RaFeTeO6 in P312, neutral Fe interstitial, 27-atom cell, from the pure elements by SOGGA11 (remark: doubtful: it includes the strain energy of another functional's geometry) => defect formation energy 3.51 eV
Mo2 N4 Nb1 Ru1 in P3m1, No. 156, neutral Ru on the Mo site (site 2 of 2), 32-atom cell, from the pure elements by SG4 => defect formation energy 1.97 eV
Ag1 Al6 in R-3m, No. 166, neutral Ag on the Al site (site 1 of 3), 28-atom cell, Ag-rich by DFT-r2SCAN (remark: doubtful) => defect formation energy 0.34 eV
Cr1 N2 in P-6m2, No. 187, neutral vacant Cr site, 36-atom cell, N-rich by PET-OMat-S (machine-learned potential) => defect formation energy 3.62 eV
Ga1 Mg1 Pd2 Sr1 in I-4m2, No. 119, neutral vacant Pd site, 25-atom cell, from the pure elements by DFT-PBEsol => defect formation energy 1.45 eV
Mg2Au4CuSn in R-3m, neutral Mg-on-Sn antisite, 32-atom cell, from the pure elements by r²SCAN+SOC => defect formation energy -1.22 eV
Ag3 Mg2 Sc2 Zn1 in P-4m2, No. 115, neutral vacant Sc site, 32-atom cell, from the pure elements by SG4 (remark: doubtful: it includes the strain energy of another functional's geometry) => defect formation energy 2.34 eV
Fe2 Pt1 in Fd-3m, No. 227, neutral vacant Fe site, 24-atom cell, Pt-rich by PET-OMat-S (machine-learned potential) => defect formation energy 0.38 eV
Ag1 In4 in I4/mmm, No. 139, neutral vacant In site (next to 4 Ag and 8 In), 25-atom cell, Ag-rich by DFT-PBEsol => defect formation energy 0.52 eV
Hf1 Nb1 Te8 Zr2 in P-1, No. 2, neutral vacant Te site (site 2 of 4), 24-atom cell, from the pure elements by DFT-r2SCAN (remark: doubtful: it includes the strain energy of another functional's geometry) => defect formation energy 2.66 eV
Al4 Ga4 N7 P1 in Cm, No. 8, neutral vacant N site (site 2 of 7), 32-atom cell, from the pure elements by DFT (LDA) (remark: doubtful: it includes the strain energy of another functional's geometry) => defect formation energy 4.44 eV
Ag1 Al8 Cu1 W2 in P312, No. 149, neutral vacant W site (next to 9 Al and 3 Cu), 36-atom cell, from the pure elements by vdW-DF2 (remark: doubtful: it includes the strain energy of another functional's geometry) => defect formation energy 0.71 eV
Al3 Au1 Y4 in P4/mmm, No. 123, neutral interstitial Y, 32-atom cell, from the pure elements by DFT-HSE06 (remark: doubtful: it includes the strain energy of another functional's geometry) => defect formation energy 2.92 eV
Mo1 Nb14 Ta1 in P4/mmm, No. 123, neutral vacant Nb site (site 3 of 5), 32-atom cell, from the pure elements by SevenNet-0 (machine-learned potential) => defect formation energy 2.81 eV
ordered MgBr0.5I1.5 in Pm, No. 6, neutral interstitial O atom, 24-atom cell, from the pure elements by HSE06+D3(BJ) (remark: doubtful: it includes the strain energy of another functional's geometry) => defect formation energy -0.58 eV
As1 Ga6 P4 Sb1 in Pm, No. 6, neutral Sb on the P site (site 1 of 4), 24-atom cell, from the pure elements by DFT (LDA) => defect formation energy 0.81 eV